Simulation summary

crystal; space group; case; theory; remark; result
Hf2ZrSe6; P-3m1, trigonal; Hf_Zr× center, 36-atom cell, chemical potentials of the pure elements; MACE-MPA-0+D3(BJ) (machine-learned potential); -; ΔE_f -0.08 eV
Fe4AlGaO8; F-43m, cubic; -; rSCAN; doubtful: it includes the strain energy of another functional's geometry; enthalpy of mixing ΔH_mix from the Fd-3m end members Fe2AlO4 and Fe2GaO4 0.266 meV per atom
NiAs-type NiBi; P63/mmc; -; PBE; -; density of states within about 0.4 eV of the Fermi energy 0.609 states/eV per atom
WSSe; Pm, monoclinic; 2D form, layer number N = 1; optB88-vdW; doubtful; E_vac − E_VBM 5.21 eV
L11 PtCu; -; (10-10) face, 6.2 Å thin film; CHGNet 0.3.0 (machine-learned potential); -; surface energy γ 1.18 J m⁻²
AgCrSeTe; R3m, rhombohedral; -; vdW-DF-cx; -; net spin moment 0.75 Bohr magnetons per atom
rock-salt InN; -; (1 1 0) face, 11.5 Å thin film; PET-MAD-S 1.6 (machine-learned potential); -; surface energy γ 1.83 J m⁻²
ScIrAs; P31m, trigonal; V_As× center (next to 6 Ir and 3 Sc), calculated in a cell of 27 atoms; PBEsol; -; density of states within about 0.4 eV of the Fermi energy 0.424 states/eV per atom
YScN2; P4/mmm, tetragonal; (1 1 0) face, 9.4 Å thin film; r²SCAN; doubtful: it includes the strain energy of another functional's geometry; surface energy γ 1.02 J m⁻²
RuIr; C2/m, monoclinic; (1 0 0) face, 13.2 Å thin film; r²SCAN; -; calculated electronic band gap 0.00 eV
LaLuY2O6; Cm, monoclinic; -; TPSS; doubtful: it includes the strain energy of another functional's geometry; enthalpy of mixing ΔH_mix from the C2/m end members LaYO3 and LuYO3 8.428 meV per atom
BiSbSe2Te; R3m, rhombohedral; 2D form, layer number N = 1; PET-OMat-S+D3(BJ) (machine-learned potential); -; cleavage energy E_cl 0.37 J m⁻²
Fe2Co; -; (010)-oriented film, thickness ≈ 8 Å, indexed as {110} in the underlying cubic cell, Ru substituted for the outermost Fe; r²SCAN; -; net spin moment 1.84 Bohr magnetons per atom
ordered Sc0.6Ga0.4N; C2/m, monoclinic; -; PW91; doubtful: it includes the strain energy of another functional's geometry; formation enthalpy -1.36 eV per atom
GaSb; I-4m2, tetragonal; -; PW91; -; density of states within about 0.4 eV of the Fermi energy 0.414 states/eV per atom
HfWO4; -; (010) film, about 10 Å thick ({110} on the underlying tetragonal axes); PBEsol; -; work function 3.40 eV